[DFT (PBEsol)] H1 Na1 Se1 Zn1 (R-3m, No. 166): orientationally averaged effective hole mass (harmonic average) = 0.574 m₀
[AM05+SOC] B2 TiRu (Pm-3m): N(E) within ~0.2 eV of EF = 0.262 states/eV per atom
[hybrid DFT (HSE06)] B6 Hf2 Mg1 (P6/mmm, No. 191), at the lattice parameters of MgTi2B6: computed band-gap energy = 0.0 eV
[MGGAC] C1 O2 (P4_2/mnm, No. 136), P = 1 GPa: CBM effective mass = 0.70 m₀
[hybrid DFT (HSE06)] Pb3 Pd4 Sr2 Zn1 (P-4m2, No. 115): enthalpy of formation = -0.6 eV per atom
[r²SCAN+rVV10] Pt2 S3 Se5 Ti2 (Pm, No. 6): enthalpy of formation = -0.9 eV per atom
[hybrid DFT (HSE06)] Al1 As4 Ga4 P1 (R3m, No. 160): computed direct band gap = 1.738 eV
[r²SCAN+D3(BJ)] Ca2 O10 P2 U1 (C2/m, No. 12): enthalpy of formation = -3.0 eV per atom
[MACE-MPA-0 (machine-learned potential)] wurtzite-stannite Ag2HgGeS4: lowest q = 0 optical phonon frequency ν_opt (minus sign if imaginary) = 25.47 cm-1
[DD-PBE0] ordered Ge0.25Si0.75O2 (Cmmm, No. 65), at the lattice parameters of SnSi3O8: computed band-gap energy = 5.5 eV
[mBJ] C (C2/m, No. 12), [100] axis strained uniaxially by -1%: orientationally averaged effective hole mass (harmonic average) = 0.529 m₀ [experiment: unstrained C (diamond, Fd-3m): hole mass 0.75 m_e (300 K, density-of-states)]
[PET-OMat-S (machine-learned potential)] Mn4 Nb1 Ti3 (Pmmm, No. 47) (remark: without LO-TO splitting): top zone-centre optical mode = 284 cm-1